Simulation summary

compound, symmetry, method, remark, "energy of mixing ΔE_mix (reference states: EuCu2Ga2 and EuZn2Ga2, both in space group P4/nmm) [meV/atom]"
EuZnCuGa2, I212121, PBEsol, doubtful, -1.921